Calculated properties

- HfZrTi2O8 (space group C222, #21): DFT (PBEsol) average distance between Zr and its 6 nearest neighbours 2.071 Å
- WZr2MoSe8 (space group Pmm2, #25): rev-vdW-DF2 average distance between Zr and its 6 nearest neighbours 2.680 Å
- HfZr3O8 (space group C2/m, #12): DFT (PBEsol) average distance between Zr and its 6 nearest neighbours 2.093 Å
- Hf2ZrTiS2Se6 (space group Cm, #8): r2SCAN+D3(BJ) average distance between Zr and its 6 nearest neighbours 2.668 Å, average distance between Ti and its 6 nearest neighbours 2.577 Å
- zirconium tetrachloride (space group P2/c, #13): PBE+D3(BJ) average distance between Zr and its 6 nearest neighbours 2.501 Å